| Formula | System | Method | Remark | mh* (harmonic average over directions) [m0] |
|---|---|---|---|---|
| GeSe | atomically thin sheet, with the lattice vectors of GeS | rVV10 | doubtful: it relaxed to a cell whose proportions differ from the given one's by over 8% | 0.155 |